NiPd2CoFe4 [I4/mmm] by DFT (PBEsol) => lowest optical phonon at the zone centre (negative if imaginary) 88.28 cm⁻¹
YbKSe2 [P6_3/mmc] by PET-OMat-S (machine-learned potential) => lowest optical phonon at the zone centre (negative if imaginary) 29.83 cm⁻¹